[PBEsol ΔSCF on r2SCAN+rVV10 geometries] bare zinc-blende ZnS(110), surface S atom (bonded to 3 O of the adsorbate; 1.1 Å above the adsorbate-free surface's top heavy atom) beside reacted O3 (split into 3 × O (on S and Zn)), coverage 0.82 per nm² (remark: its lab check passed, but had no case like this; other products may be lower): core-level S 2p3/2 binding energy (from the vacuum level of the adsorbate-free surface, calibrated to one measured line) = 171.83 eV, core-level S 2p3/2 binding-energy shift (relative to the substrate's own line) = 4.66 eV
[r2SCAN on HSE06 geometries] baddeleyite (ZrO2), pair made of a substitutional nitrogen impurity at the oxygen site and a substitutional nitrogen impurity at the oxygen site (NO–NO), charge +1, spin 1/2, on the O site with 3 Zr at a mean 2.09 Å and the O site with 3 Zr at a mean 2.09 Å, about C1 symmetry, nucleus: Zr with 6 O at 2.04 to 2.30 Å and 1 N at 2.22 Å, 3.07 Å from the atom with the most spin (remark: the isotropic part lacks core polarization; in a test radical the isotropic part was over 25% off the all-electron value): axial ⁹¹Zr hyperfine coupling b (A∥ = a + 2b) = -7.03 MHz
[DD-r2SCAN + one-dimensional multiphonon theory with HSE06 coupling] β-Ga2O3 (C2/m), pair made of a gallium vacancy and a substitutional sulfur impurity at the oxygen site (VGa–SO), on the Ga site with 4 O neighbours at a mean 1.84 Å and the O site with 4 Ga neighbours at a mean 2.01 Å, net spin 1 μB at charge +2 and 0 μB at charge +1, in a metastable form at charge +2 and +1 (remark: it has rearranged away from the named sites; one charge is never the lowest (negative U); the same atoms are lower as another defect; other routes probably dominate; such values missed their lab check badly, and real capture can be far faster): direct multiphonon capture cross-section at 300 K (electron capture at charge +2) = 5.9e-19 cm²
[transition-state theory with Eckart tunneling on PBE0-D3(BJ)//ωB97X-D3(BJ)] gas-phase reaction Ru(C2H5)Cp(CO)2 + SiH3NHSiH3 → Ru(N(SiH3)2)Cp(CO)2 + C2H6, second reactant: a molecular model of an imide bridge; surface modeled: silicon nitride (remark: not checked against measurements; one step's saddle wasn't found in DFT): log10 of the rate constant in cm³ molecule⁻¹ s⁻¹ (100 °C, high-pressure limit) = -42.0, log10 of the rate constant in cm³ molecule⁻¹ s⁻¹ (200 °C, high-pressure limit) = -36.5, log10 of the rate constant in cm³ molecule⁻¹ s⁻¹ (300 °C, high-pressure limit) = -32.8, log10 of the rate constant in cm³ molecule⁻¹ s⁻¹ (400 °C, high-pressure limit) = -30.2
[RPBE//rev-vdW-DF2] reaction Ru(acac)2(CO)2(g) + AlCl3(g) + 7/2 H2(g) → RuAl(s) + CH3CCC(CH3)O(g) + CH3CHO(g) + CH3CCH(g) + 2 CO(g) + 3 HCl(g) + 2 H2O(g), acac: acetylacetonate (remark: this method missed its lab check, putting depositions too far uphill): electronic reaction energy = 6.16 eV, reaction free energy with each gas at 1 bar (200 °C) = 2.17 eV, reaction free energy with each gas at 1 bar (300 °C) = 1.35 eV, reaction free energy with each gas at 1 bar (400 °C) = 0.54 eV
[r2SCAN] Co substituting for Ti at the (113) twin boundary in C54 TiSi2, 1.4 solute atoms per nm², with a the shortest axis and c the longest: shortest Co-Si distance = 2.28 Å, Bader charge of the Co solute = -0.60 e, expansion normal to the boundary, relative to the clean one = -0.05 Å
[HSE06 on r2SCAN geometries] Ga-Zn-O in the amorphous phase (Ga:Zn at. ratio 2:1), O atom (bonded to 3 Ga; 3.03 Å from the defect) at an O vacancy holding two H (charge +2; as one H on metal and a hydroxyl; the missing O was bonded to 2 Ga and 1 Zn; nearest metals Ga at 1.8 Å, Ga at 1.9 Å, Zn at 3.2 Å, Ga at 3.4 Å and Ga at 3.5 Å) (remark: such values missed their lab check; a learned potential made the glass): quadrupole coupling C_Q of ¹⁷O = -4.59 MHz
[transition-state theory on r2SCAN+rVV10] bare InP(110), etch step CF3I(g) → CF3 (on 1 In) + I (on 1 P) (CF3I breaking its C-I bond), 1.47 nm² cell (remark: not checked against measurements): log10 of the rate of crossing the barrier in s⁻¹ (from the gas at 1 Torr, per free site, 25 °C) = -3.8, log10 of the rate of crossing the barrier in s⁻¹ (from the gas at 1 Torr, per free site, 250 °C) = -1.5, log10 of the rate of crossing the barrier in s⁻¹ (from the gas at 1 Torr, per free site, 600 °C) = -0.1, log10 of the rate constant of crossing the barrier in s⁻¹ (from the adsorbed state, 25 °C) = -2.9, log10 of the rate constant of crossing the barrier in s⁻¹ (from the adsorbed state, 250 °C) = 3.7, log10 of the rate constant of crossing the barrier in s⁻¹ (from the adsorbed state, 600 °C) = 7.3
[r2SCAN+rVV10] bare rutile-phase SnO2(110) slab, reaction Sn* + SiBr4(g) → [1 Si in Sn's place]* + SnBr4(g) at a top Sn atom (originally bonded to 5 O), 1.29 nm² cell (remark: not checked against measurements; sensitive to the slab's thickness): reaction energy of the conversion = -1.31 eV
[ωB97M-V//r2SCAN+rVV10] LiF (100) surface, reaction Li* + F* + NH3(g) → Li(NH2)* + HF(g) at a top Li atom (originally bonded to 5 F), 1.18 nm² cell (remark: not checked against measurements): reaction energy of the ligand's uptake = 2.26 eV
[HSE06] α-Si3N4, substitutional yttrium impurity at the silicon site (YSi), on the 6c site with 4 N neighbours at a mean 1.74 Å, with the pure elements as reservoirs (remark: a hybrid suits this metal reservoir poorly; not checked against measurements): formation energy with Fermi level at valence band top (charge -3) = 15.92 eV
[r2SCAN+rVV10] m-HfO2(001), aminated, with bridging NH2 and bridging OH densities of 3.8 and 3.8 per nm² respectively, gain peak (mostly the umbrella of CH3 bonded to Si) in the infrared difference spectrum (after less before, reacting groups only, field normal to the surface, 20 cm-1 line width) of the step N-H* + SiMe3(NMe2) → N-SiMe3* + HNMe2, 1.1 nm² cell (remark: such values missed their lab check in r2SCAN+rVV10; the product may have lower forms): harmonic wavenumber = 1261 cm-1